Computed values

1. reaction Ir(EtCp)(CO)* → Ir(EtCp)* + CO* on Ir(111): rev-vdW-DF2 dTS(Ir-C), breaking bond 2.48 Å, rigid-slab imaginary frequency at the first-order saddle point, given as a positive number 98 cm-1, net Bader charge of the adsorbate at the transition state 0.22 e, ZPE difference between transition state and initial state -0.01 eV